DFT results

SiH3Cl_ad → SiH2Cl_ad + H_ad on IrSi (011) (Si-terminated, axes b < a < c) | harmonic transition-state theory on optB88-vdW//rev-vdW-DF2 (remark: the same calculation in rev-vdW-DF2 missed its lab check on barriers) | lg(k_fwd/s⁻¹) at 200 °C 11.3 | lg(k_fwd/s⁻¹) at 300 °C 11.3 | lg(k_fwd/s⁻¹) at 400 °C 11.3 | 300 °C reverse rate constant per site at unit coverages, log10(k/s⁻¹) 0.7 | log10 of the reactive sticking coefficient at 300 °C -0.4
gaseous BCl2(O2CH), name: dichloro(formato)borane | ωB97M-V without VV10//ωB97X-D3(BJ) (remark: not checked against measurements) | average static electronic dipole polarizability 8.88 Å^3
clean Si(001)-2x1 with its in-plane lattice constant changed by −1.5%, reaction As (second layer) + Si (top layer) → As (top layer) + Si (second layer) (direct exchange between the top two layers; the two bonded atoms swap places directly, with no adatom or vacancy to help), 2.29 nm² cell | transition-state theory on HSE06-D3(BJ)//r2SCAN+rVV10 (remark: not checked against measurements; its electronic state is in doubt) | log10(k/s⁻¹) at 400 °C 3.2 | log10(k/s⁻¹) at 600 °C 5.5 | log10(k/s⁻¹) at 800 °C 7.0 | log10(k/s⁻¹) at 1000 °C 8.0
superlattice built from repeated rutile TiO2/HfO2 (001) bilayers, 3 and 1 cation planes in turn, stress-free, space group Imma, the ideal rutile cell's axes a ≤ b | PBEsol (remark: not checked against measurements) | a-axis length 4.664 Å | unit cell parameter b 4.664 Å | c lattice parameter 3.020 Å | formula unit volume V_fu 32.83 Å^3 | max. cell-angle deviation from 90° 1.2 °
alpha-MoSi2 (space group I4/mmm) | PBEsol (remark: not checked against measurements) | e-ph coupling constant 0.0965 | λ_tr (∥ a) 0.0900 | c-axis transport electron–phonon coupling constant 0.0935 | Allen-Dynes logarithmic average phonon frequency 30.4 meV
CH3NCCH2* → CH2CNCH2* + H* on the Si-terminated NiSi2(111) surface | optB88-vdW//rev-vdW-DF2 (remark: the same calculation in rev-vdW-DF2 missed its lab check) | E_TS − E_IS, with the adsorbed reactant as initial state 1.16 eV | TS energy vs. gas-phase reactant -0.94 eV
Pca2_1 HfO2:Mo with 6.25% Mo and 3.12% charge-compensating vacancies, both on the cation sublattice, stress-free, one quasi-random Hf29Mo2O64 cell, uniform polarization reversal through the tetragonal structure | r2SCAN (remark: not checked against measurements; the tetragonal structure is distorted) | polarization switching barrier 55.5 meV per formula unit | end-point energy difference of the switching path (final minus initial) at fixed dopant arrangement 5.2 meV per formula unit | ½ΔP on switching, c-axis component 50.9 μC/cm²
a-In–Ga–Zn–O with cation ratio In:Ga:Zn = 1:3:2, O atom (bonded to 2 Ga and 1 Zn; 2.97 Å from the defect) at interstitial H (charge -1; as H on metal; nearest metals Zn at 1.7 Å, Zn at 2.1 Å, Ga at 2.5 Å, In at 3.2 Å and Zn at 3.4 Å) | r2SCAN (remark: such values missed their lab check; a learned potential made the glass; usually not the lowest form at this charge) | ¹⁷O quadrupole coupling constant (C_Q) 4.42 MHz | η (EFG) 0.31
clean TiN(100) surface, MoCl5 adsorbed on a full inhibitor layer of hexafluoroacetylacetone (enol) (bound by Hhfac → C5HO2F6* + ½ H2; 2.8 per nm²), 1.78 nm² cell, gas at 10 Pa | transition-state theory on optB88-vdW//r2SCAN+rVV10 (remark: not checked against measurements; the adsorbed precursor is ionized, so this holds only at about one per cell; with estimated vibrations) | log₁₀ of the equilibrium fractional surface coverage of the undissociated molecule at 400 °C, reactions excluded -7.7
sinoite (disilicon dinitride oxide), (F_O–H_i) defect complex, charge -1, spin 1/2, about Cs symmetry, nucleus: F with 2 Si at 1.90 to 1.94 Å, part of the defect, 1.9 Å from the atom with the most spin | r2SCAN on HSE06 geometries (remark: this charge is never the stable one; in a test radical the isotropic part was over 25% off the all-electron value) | a_iso(¹⁹F) 307 MHz | anisotropic ¹⁹F hyperfine constant b (A∥ = a + 2b) 133 MHz
quartz (silicon dioxide) (space group P3221), (As_Si–F_O) defect complex, charge +1, spin 1/2, about C1 symmetry, nucleus: Si with 4 O at 1.59 to 1.67 Å, 3.02 Å from the atom with the most spin | PBEsol on HSE06 geometries (remark: this charge is never the stable one) | spin density integrated over the atom's Voronoi cell 0.001 electrons
gas-phase dissociative ionization e⁻ + FeMe2 → FeMe + CH3⁺ + 2 e⁻ | PBE0-D3(BJ)//ωB97X-D3(BJ) (remark: not checked against measurements) | 0 K thermochemical threshold energy 12.56 eV
the aqueous equilibrium [Au(NH3)(H2O)]⁺ + NH3 ⇌ [Au(NH3)2]⁺ + H2O | r2SCAN-D4/SMD//B3LYP-D4 with no outer waters (remark: the same calculation in ωB97M-V/SMD missed its lab check; the method's mean absolute error on like measurements is 8.8 log units) | log10 of the complex formation constant at 25 °C 13.2
fragmentation of a free BH molecule into the B⁻ anion and atomic hydrogen upon electron capture | ωB97M-V//ωB97X-D3(BJ) (remark: not checked against measurements) | 0 K thermochemical threshold energy 3.22 eV
a-In–Ga–Zn–O with cation ratio In:Ga:Zn = 1:3:6, Zn atom (bonded to 3 O; 3.17 Å from the defect) at an O vacancy holding one H (charge +1; as H on metal; the missing O was bonded to 2 Ga and 1 Zn; nearest metals Ga at 1.8 Å, Zn at 2.3 Å, Ga at 2.3 Å, Zn at 3.1 Å and Ga at 3.1 Å) | r2SCAN (remark: such values missed their lab check; a learned potential made the glass) | ⁶⁷Zn NQCC (C_Q) 54.0 MHz | η (EFG) 0.59
amorphous HfO2 film surface with an areal OH density of 6.7/nm², reaction O-H* + Hf(OtBu)4 → O-Hf(OtBu)3* + tBuOH (Hf(OtBu)4 = tetrakis(tert-butoxo)hafnium), 2.39 nm² cell, gas at 10 Pa | transition-state theory on HSE06-D3(BJ)//r2SCAN+rVV10 (remark: r2SCAN+rVV10 missed its lab check on sticking probabilities; one patch of a glass that a learned potential made) | Arrhenius activation energy of the surface reaction starting from the adsorbed state at 250 °C 0.27 eV | log10[k(250 °C)/s⁻¹] for the adsorbed precursor state reacting 10.7 | log10 of the reactive sticking coefficient at 250 °C 0.0